Calculated properties

* gaseous Te2, name: ditellurium: ωB97M-V//ωB97X-D3(BJ) energy change of the anion on relaxation from the neutral geometry -0.14 eV
* gaseous IrCl(OH), name: chloro(hydroxo)iridium: ωB97M-V//ωB97X-D3(BJ) energy change of the anion on relaxation from the neutral geometry -0.14 eV
* gaseous W(PF3)2, name: bis(trifluorophosphine)tungsten: ωB97M-V//ωB97X-D3(BJ) (remark: spin-contaminated) energy change of the anion on relaxation from the neutral geometry -0.20 eV
* gaseous NMe2, name: dimethylaminyl radical: ωB97M-V//ωB97X-D3(BJ) energy change of the anion on relaxation from the neutral geometry -0.12 eV
* gaseous NiH(acac), name: (acetylacetonato)hydridonickel: ωB97M-V//ωB97X-D3(BJ) energy change of the anion on relaxation from the neutral geometry -0.44 eV
* gaseous BiI, name: bismuth monoiodide: ωB97M-V//ωB97X-D3(BJ) (remark: a ground state's spin is unsure) energy change of the anion on relaxation from the neutral geometry -0.13 eV
* gaseous Ni(OMe)2, name: dimethoxonickel: ωB97M-V//ωB97X-D3(BJ) energy change of the anion on relaxation from the neutral geometry -0.36 eV
* gaseous Sn(CH2SiMe3)Cl3, name: trichloro(trimethylsilylmethyl)tin: ωB97M-V//ωB97X-D3(BJ) energy change of the anion on relaxation from the neutral geometry -1.52 eV